First-principles data

* ScNiSi [No. 62]: r2SCAN+rVV10 B<sub>0</sub> 146 GPa
* BiAuW<sub>2</sub>O<sub>8</sub> [No. 12], (010) facet: r2SCAN+rVV10 electron affinity (semilocal DFT) 2.65 eV, E<sub>vac</sub> − E<sub>VBM</sub> (semilocal DFT) 5.16 eV